We ran r2SCAN+rVV10 on La₃RhBi (Cmcm) and found that its number of 5d electrons per lanthanum atom in filled states is 2.1, its occupied La 5d band center relative to the Fermi level is -1.91 eV, its number of 4f electrons per lanthanum atom in filled states is 0.2, its occupied La 4f band center relative to the Fermi level is -1.72 eV, its number of 4d electrons per rhodium atom in filled states is 8.3 and its occupied Rh 4d band center relative to the Fermi level is -2.79 eV. We ran r2SCAN+rVV10 on Y₂PdTe₃ (Pnma) and found that its V/N is 26.5 Å^3/atom. We ran r²SCAN on K₃Ga₂(PO₄)₃ (Pna2₁) and found that its mean atoms-in-molecules (AIM) charge on K is 0.89 e, its mean atoms-in-molecules (AIM) charge on Ga is 2.04 e, its mean atoms-in-molecules (AIM) charge on P is 3.87 e and its mean atoms-in-molecules (AIM) charge on O is -1.53 e. We ran r²SCAN on YbRu₂Si₂ (I4/mmm) and found that its number of 5d electrons per ytterbium atom in filled states is 1.8, its occupied Yb 5d band center relative to the Fermi level is -3.93 eV, its number of 4f electrons per ytterbium atom in filled states is 13.6, its occupied Yb 4f band center relative to the Fermi level is -0.72 eV, its number of 4d electrons per ruthenium atom in filled states is 7.5 and its occupied Ru 4d band center relative to the Fermi level is -2.45 eV.